Calculated properties

c-silicon, C(Si)-Co(i) pair, charge 0, spin 1/2, about C2v symmetry, nucleus: Si with 4 Si at 2.35 to 2.46 Å and 1 Co at 2.66 Å, 2.66 Å from the atom with the most spin, mean of 4 alike / DD-PBE0 on HSE06 geometries (remark: rough, as it's sensitive to the k-mesh; the isotropic part lacks core polarization) / isotropic hyperfine constant a(²⁹Si): -10.7 MHz / anisotropic part b of the silicon-29 hyperfine interaction (where A∥ = a + 2b): 1.60 MHz